crystal & space group & system & method & remark & result \\
\hline
Al$_{2}$O$_{3}$/Si(001) stack & - & Al atom (bonded to 6 O at 1.85 to 2.10 Å; 6.2 Å into the amorphous Al2O3 from the interface) in a stack & HSE06 ΔSCF & atoms' shifts narrowly missed their lab check; one small model of the interface; the frozen core made Al's shifts 12% off in test molecules & core-level Al 2p binding-energy shift (relative to the mean line inside the amorphous Al2O3) -0.24 eV \\
As-terminated GaAs(001) capped with Al$_{2}$O$_{3}$ & - & Al atom (bonded to 3 O at 1.80 to 1.83 Å and 1 As at 2.41 Å; 1.3 Å into the amorphous Al2O3 from the interface) in a stack & HSE06 ΔSCF & atoms' shifts narrowly missed their lab check; one small model of the interface; the frozen core made Al's shifts 12% off in test molecules & core-level Al 2p binding-energy shift (relative to the mean line inside the amorphous Al2O3) -0.55 eV \\
ZnGaInO$_{4}$ & #10 & pair made of an aluminum-for-gallium substitution and an aluminum-for-zinc substitution, Ga and Zn ordered in rows, charge +1, atom: Al with 5 O at 1.82 to 2.06 Å, part of the defect & r2SCAN ΔSCF & such values missed their lab check, which had only other elements & core-level Al 2p binding-energy shift (relative to Al on Ga's site at charge 0) 0.47 eV; initial-state part of the Al 2p shift (relative to Al on Ga's site at charge 0) 0.44 eV; final-state (screening) part of the Al 2p shift (relative to Al on Ga's site at charge 0) 0.03 eV \\
wurtzite AlN & - & carbon-for-aluminum substitution, charge +1, atom: Al with 4 N at 1.86 to 2.00 Å, 3.1 Å from the defect & PBEsol ΔSCF on r2SCAN geometries & such values missed their lab check, which had only other elements & core-level Al 2p binding-energy shift (relative to the perfect crystal) 0.66 eV \\